Task: estimate the r2SCAN+U result for Ni$_3$Mo$_2$O$_8$(SeO$_3$) in P-1.
Answer: mass per unit volume 5.16 g/cm^3 and ΔE vs. competing phases -2 meV per atom

Q: What does PBE give for CsAgZrSe3 in Cmcm?
A: The mass per unit volume is 5.42 g/cm^3, the ΔE vs. competing phases is 16 meV per atom and the E$_{coh}$ is 3.95 eV per atom.